Simulation summary

Task: estimate the DFT (LDA) result for B1 SiC (remark: doubtful: it includes the strain energy of another functional's geometry).
Answer: energy difference ΔE with respect to the R-3m phase 330.7 meV atom⁻¹